DFT results

Formula & Space group & Method & Result \\
\hline
LaPuN2 & R-3m & DFT (r2SCAN) & minimum plutonium–nitrogen bond distance d$_{min}$ 2.46 Å; minimum lanthanum–nitrogen bond distance d$_{min}$ 2.65 Å \\
NiZr2Se6 & C2/m & r2SCAN+rVV10 & reflectivity (450 nm) 31 %; reflectivity (550 nm) 32 %; reflectivity (633 nm) 31 %; reflectivity (650 nm) 32 % \\